DFT results

| Crystal | Symmetry | System | Functional | Remark | Si 2p binding-energy shift from the defect-free crystal in the initial-state approximation (average of 3 atoms 2.3 Å from the defect center) [eV] | Si 2p binding-energy shift from the defect-free crystal in the initial-state approximation (average of 3 atoms 3.1 Å from the defect center) [eV] | Initial-state chemical shift of the silicon 2p binding energy for one atom 3.5 Å from the centre of the defect, referenced to the perfect lattice [eV] | Si 2p binding-energy shift from the defect-free crystal in the initial-state approximation (average of 3 atoms 3.6 Å from the defect center) [eV] | Initial-state chemical shift of the silicon 2p binding energy for one atom 4.0 Å from the centre of the defect, referenced to the perfect lattice [eV] | Si 2p binding-energy shift from the defect-free crystal in the initial-state approximation (average of 3 atoms 4.8 Å from the defect center) [eV] |
|---|---|---|---|---|---|---|---|---|---|---|
| diamond cubic silicon | Fd$\bar{3}$m | nearest-neighbor Li$_\text{i}$–Ga$_\text{Si}$ pair, q = 0 | DFT-r2SCAN | such values missed their lab check; one k-point can split like atoms by about 0.3 eV; the frozen core may make Si's shifts 10 to 20% too large | -0.23 | 0.16 | -0.34 | 0.18 | -0.06 | -0.10 |